Simulation summary

According to optB86b-vdW, a (001) surface slab of La3Pt3P2 (thickness ≈ 8 Å, indices referred to the ordered cell, Ag substituted for the outermost Pt) has a work function φ of 3.77 eV.

According to DFT-HSE06, the La2Mn2CGe2 (010) surface (C2/m) (6.1 Å thin film) has a magnetization M of 1.05 μ_B/atom.